Computed values

Task: estimate the DFT-HSE06 result for SrZr4N6 (Cmcm, no. 63).
Answer: theoretical band gap 1.42 eV

Q: What does DFT-r2SCAN give for Cs3La(N3)6 (P-1, no. 2)?
A: The elastic constant (C45) is 1.5 GPa, the elastic constant (C46) is 2.1 GPa and the elastic constant (C56) is -2.5 GPa.

Q: What does DFT-r2SCAN give for the Mössbauer hyperfine parameters of 193Ir in Ir3Ga4 (R-3m, no. 166)?
A: The mean isomer shift against Ir metal is -0.61 mm/s.

Task: estimate the DFT-r2SCAN result for Sc2IrCu (P4/mmm, no. 123).
Answer: states at the Fermi level 0.48 per eV per atom

Q: What does DFT-r2SCAN give for Zr2GaP (Cmcm, no. 63)?
A: The unscreened plasma energy of free electrons is 3.49 eV, the least unscreened plasma energy over polarisations is 3.08 eV, the lowest plasmon is 17.63 eV, the sunlight absorbed by an opaque piece is 48 %, the daylight through a 10 nm film is 28 % and the width of hyperbolic range is 0.00 eV.

Q: What does DFT-HSE06 give for perovskite CaZrS3?
A: The theoretical least direct gap is 2.03 eV and the theoretical band gap with spin-orbit coupling is 2.01 eV.

Q: What does DFT-r2SCAN give for CaNiIn5 (P4/mmm, no. 123)?
A: The states at the Fermi level per eV per atom of its element (Ca 3d) is 0.29, the states at the Fermi level per eV per atom of its element (Ni 3d) is 0.43, the states at the Fermi level per eV per atom of its element (In 5s) is 0.080 and the states at the Fermi level per eV per atom of its element (In 5p) is 0.26.

Task: estimate the DFT-r2SCAN result for BaSr (P-6m2, no. 187).
Answer: site moments (Ba) -0.06 μB

Task: estimate the DFT-r2SCAN result for CoRuAl2 (P4/mmm, no. 123).
Answer: absorption of a small sphere in water (400 to 700 nm) 21 μm²/μm³ and absorption of a small sphere in water (700 to 1350 nm) 7.2 μm²/μm³

Task: estimate the DFT-r2SCAN result for La6CoRuSn2 (I4/mmm).
Answer: interband ε2 (0.5 eV) 25, interband ε2 (0.75 eV) 22, interband ε2 (1 eV) 27, interband ε2 (1.25 eV) 26, interband ε2 (1.5 eV) 27 and interband ε2 (2 eV) 18

Q: What does r²SCAN+rVV10 give for Rb3NpPu3S8 (R-3m, no. 166)?
A: The site moments (Np) is 3.04 μB and the site moments (Pu) is 4.72 μB.

Q: What does DFT-r2SCAN give for Sc4CoGa12 (Im-3m, no. 229)?
A: The mean Bader basin volume (Sc) is 11.5 Å³, the mean Bader basin volume (Co) is 14.2 Å³ and the mean Bader basin volume (Ga) is 18.3 Å³.

Q: What does r²SCAN shifted to the HSE06 gap + spin-orbit coupling give for PbTh(PO4)2 (P-1)?
A: The onset of direct absorption at 1 per μm is 6.04 eV, the theoretical onset above band gap is 0.09 eV, the onset of direct absorption at 10 per μm is 6.19 eV, the direct absorption at 589 nm is 0.00 per μm and the efficiency of an ideal solar cell 0.5 μm thick by direct absorption is 0.0 %.

Q: What does r²SCAN+rVV10 give for Na2Pb3Te4 (C2/m, no. 12)?
A: The hole mass (along b) is 0.29 m_e, the hole mass (at 11° from a) is 0.38 m_e and the hole mass (at 11° from the normal to the ab plane) is 6.0 m_e.

Q: What does DFT-r2SCAN give for Mg2Co5SnB2 (P4/mbm, no. 127)?
A: The electrons per atom (filled shells, Co 3d) is 8.0, the band centre from the Fermi level (filled shells, Co 3d) is -1.78 eV, the electrons per atom (filled shells, Sn 5s) is 1.4, the band centre from the Fermi level (filled shells, Sn 5s) is -8.59 eV, the electrons per atom (filled shells, Sn 5p) is 3.2 and the band centre from the Fermi level (filled shells, Sn 5p) is -4.16 eV.

Task: estimate the r²SCAN+rVV10 result for TlCuPaSe3 (Cmcm).
Answer: distance to the next valence band of its spin 0.00 eV